First-principles data

With r²SCAN+rVV10, we obtain for bis(ethylcyclopentadienyl)ruthenium adsorbed on AlN(0001), with NH2 on three in four of the top Al atoms and NH3 on the rest (1.00 nm² cell) (remark: crowded by its periodic images; the polar slab has an unscreened field) a shortest distance from the molecule's H to the surface's N of 2.46 Å and a net Bader charge of the adsorbed molecule of -0.03 e.

Calculations on pyrrole adsorbed on amorphous Si3N4 with 4.3 NH2 and 4.3 NH per nm² (1.16 nm² cell) with r²SCAN+rVV10 (remark: one patch of a glass that a learned potential made; the slab has a lower form) yield a shortest distance from the molecule's H to the surface's N of 2.07 Å and a net Bader charge of the adsorbed molecule of -0.03 e.